Computed values

With r²SCAN+rVV10, we obtain for CuP4Se4I [Cmce] (at 300 K) an ω at 50% κph accumulation (100 nm grains) of 38 cm-1 and an ω at 90% κph accumulation (100 nm grains) of 121 cm-1.